First-principles data

We ran PBEsol on YScO₃ [R3̄] and found that its elastic constant C33 is 215.8 GPa, its elastic constant C44 is 73.08 GPa, its Poisson's ratio (Hill average) is 0.312, its longitudinal speed of sound in a polycrystal is 7.407 km/s, its transverse speed of sound in a polycrystal is 3.871 km/s and its elastic Debye temperature is 550.4 K.